Computed values

Formula; Space group; Theory; Result
Be3 N4 W1; Pmn2_1; DFT-r2SCAN; computed electronic band gap 3.3 eV
CoPd2Au6Zn9; P-31m; DFT-r2SCAN; computed electronic band gap 0.0 eV
La1 Nb1 S4; P-1; r²SCAN+rVV10; "crystallographic density Dx 4.61 g/cc; energy above the lowest-energy combination of other phases 62 meV per atom; E_coh 5.53 eV atom⁻¹; D(EF) 0.30 per eV per atom"
MnInGaAlO6; P3m1; DFT-r2SCAN; "max. atomic moment 2.95 μ_B; net magnetization 0.00 T; energy of the lowest non-ferromagnetic order relative to the ferromagnetic state -150 meV per magnetic atom"